Calculated properties

r2SCAN run on TiAl3 (I4/mmm), He trapped at a vacancy of Ti, He next to 12 Al finished: shortest helium-aluminum distance = 2.63 Å, He–vacancy distance (vacancy on the nearest ideal Ti site) = 0.00 Å